Calculated properties

Within r2SCAN meta-GGA, Sc4Ti3SnO14 (space group R-3m) is found to have a net spin moment of 0.0 μ_B/atom.